Simulation summary

compound; symmetry; theory; bulk elastic modulus [GPa]
AgBaGeLiS4; P-42_1m; r2SCAN+rVV10; 49
Ru2SnTm2; P4/mbm; DFT-r2SCAN; 118
AlFe5Rh4; Amm2; DFT-r2SCAN; 210
Ba3Mo3O20Rb2Re2; I-4; DFT-r2SCAN; 38
CuFeO3; Pnma; r2SCAN+U; 175
As2Ca2Sr6Te5; R-3m; r2SCAN+rVV10; 38
Mo3O12Rh2; Pbcn; r2SCAN+U; 42
ordered In0.5Ga0.5N; C2; DFT-r2SCAN; 165
Ba5Ge5N2; Imm2; r2SCAN+rVV10; 44
As6GeTc4Te; Pm; DFT (LDA); 153
Al3F5H4; C2/c; DFT-r2SCAN; 41
Au2C3Ta4; P-3m1; DFT-r2SCAN; 246
Ho3Ni6Si2; Im-3m; DFT-r2SCAN; 134
Cu6Al7GeO15(OH); Pm; r2SCAN+U+rVV10; 119
YNbO4; I41/amd; DFT-r2SCAN; 136
MgZrN2; R-3m; DFT-r2SCAN; 190
chalcopyrite As2CdSi; I-42d; r2SCAN+rVV10; 71
Ac4TeSeS4; P-3m1; r2SCAN+rVV10; 56
C5Cr7; Cmcm; DFT-r2SCAN; 189
Cs2Mg24Te25; I-4m2; r2SCAN+rVV10; 36
GdO6Rb3Sc2; I-42d; DFT-r2SCAN; 44
ordered WTe1.5Se0.5; P6_3/mmc; r2SCAN+rVV10; 42
marcasite-type RuTe2; Pnnm; r2SCAN+rVV10; 120
Nb5Re3; Im-3m; DFT-r2SCAN; 253
K8N18O18Sc9Zr18; Cm; DFT-r2SCAN; 151
Ni5Pa; P6/mmm; DFT-r2SCAN; 200
Br2I4Sn3; Fdd2; DFT-r2SCAN; 5
BeHgTe2; P-4m2; r2SCAN+rVV10; 51
Ta3Ga2N2; P-6m2; DFT-r2SCAN; 217
Hf2TeSe3; C2/m; r2SCAN+rVV10; 32
Ba7BiCu4Ir4O24; Pc; r2SCAN+U; 117
GeSiTa; P3_212; DFT-r2SCAN; 179